the CH₃C(O)₂CHC(CH₂)O/Rh(100) adsorption system was studied in rev-vdW-DF2, where its shortest adsorbate-to-substrate C–Rh bond distance equals 2.09 Å, its shortest adsorbate-to-substrate O–Rh bond distance equals 1.98 Å, its length of the longest C-C bond within the adsorbed species equals 1.54 Å and its longest carbon-oxygen bond length in the adsorbate equals 1.46 Å.